Task: estimate the PBEsol result for wolframite InTaO4 [P2/c] (+1% (001) biaxial strain, out-of-plane dimension fixed).
Answer: elastic strain energy 2.979 meV atom⁻¹ and average in-plane normal stress (+ tensile, − compressive) 3.862 GPa